Simulation summary

HSE06 run on La2AuGe (space group Fm-3m), (110) surface, 10.5 Å film (remark: doubtful: it includes the strain energy of another functional's geometry) finished: surface energy = 0.7 J/m²
PBEsol run on HfZr5Au2N2 (space group No. 139) finished: transverse speed of sound in a polycrystal = 2.813 km/s, elastic Debye temperature = 363.3 K